Computed values

LiSrAlIn2P4 (space group P-42m, no. 111) by DFT-PBE (remark: doubtful: it includes the strain energy of another functional's geometry) => excess enthalpy over a mechanical mixture of P-43m LiSrIn3P4 and P-43m LiSrAl3P4 -11.47 meV atom⁻¹